First-principles data

Na4AuIBrCl [P2/m], +1.6% uniaxial strain along [001]; PBEsol; static ε_r 7.9
CaTiN2 [P4/nmm]; PBEsol (remark: doubtful: two programs disagree under PBEsol); static ε_r 36.9
Pb5SrTe6 [No. 12], at 4.5 GPa; PBEsol (remark: doubtful); static ε_r 60.2
PtPdNa2P2S8 [No. 69]; r2SCAN+D3(BJ)-ATM; static ε_r 7.7
Cs2GeF2Cl4 [No. 139]; r2SCAN+D3(BJ)-ATM; static ε_r 5.6
Ag2Li2SeS [No. 6]; PBEsol (remark: doubtful); static ε_r 12.4
AlInWO6 [P312], +1% biaxial strain in the (10-10) plane; r2SCAN; static ε_r 31.0
LaY2Cu3O6 [C2/m]; r2SCAN; static ε_r 11.3